DFT (PBE) gives CdMgNF (P3m1, no. 156) a bulk modulus of 68 GPa.
DFT-LDA predicts that Si2GeSn (Pmma, no. 51) (ε_[100] = +1.6%, uniaxial) has a calculated band gap of 0.00 eV.
rigid-ion Morse (force field) gives TiZrBa2O6 (P4/mmm, no. 123) (+1.5% equibiaxial strain in (001)) a volume of 14.0 Å³ per atom.
DFT (PBE) gives Fe2MnBGe (I4/mcm, no. 140) a formation energy of -0.07 eV per atom.
HSE06 hybrid DFT gives Ti3HfO8 (Cm, no. 8) (under +2.4% shear between [001] and [010]) a calculated smallest direct gap of 4.645 eV.
PBE+D3(BJ) predicts that ZrWS4 (P-6m2) (-2% biaxial strain in the (0001) plane) has a lattice constant a of 3.261 Å, a lattice constant c of 12.13 Å, a density of 5.993 g/cm³, a mean distance to the nearest neighbour of 2.468 Å, a shortest distance from S to its first shell of neighbours of 2.430 Å and a longest distance from S to its first shell of neighbours of 2.505 Å.
DFT (PBE) gives SnGeSi2O8 (C2, no. 5) (+2.4% biaxial strain in (100), no Poisson relaxation) a hole mass (harmonic mean over directions) of 3.760 m_e, an energy relative to the unstrained cell of 1.544 meV/atom and a mean in-plane stress, positive in tension of 0.950 GPa.
r2SCAN meta-GGA gives VHfO4 (Cmmm, no. 65) (+2.25% [001] uniaxial strain, lateral dimensions fixed) a largest spin moment on one atom of 1.028 μB.
mBJ gives ZnCdS2 (P3m1, no. 156) a hole mass (harmonic mean over directions) of 0.849 m_e.
PW91 predicts that BaFI (P4/nmm, no. 129) (lattice parameters set to BaFBr values) has a hole mass (harmonic mean over directions) of 0.801 m_e.
DFT (PBEsol) gives RuSe2 (Pnnm) (-2.4% uniaxial strain along [010]) a lattice constant a of 4.876 Å, a lattice constant b of 5.795 Å, a lattice constant c of 3.763 Å, a density of 8.089 g/cm³, a mean distance to the nearest neighbour of 2.409 Å and a shortest distance from Ru to its first shell of neighbours of 2.409 Å. Measurements on unstrained RuSe2 (pyrite, Pa-3) find a density of 8.25 g/cm³.
HSE06@PBE gives Ga5InP3As3 (Pm, no. 6) (-4.5% [100] uniaxial strain, lateral dimensions fixed) a calculated band gap of 1.46 eV.